Simulation summary

oxygen vacancy near the a-Al₂O₃/β-Ga₂O₃(2̄01) interface, 3-coordinated site (all Al) in amorphous Al₂O₃, 2.6 Å away from interface 2 | HISS (remark: one site in one model; includes a wider rearrangement of the stack; not converged with the cell's size; a lower structure may be missing; the same calculation in HSE06 missed its lab check) | ε(+2/0) − E_VBM(β-Ga₂O₃) 4.72 eV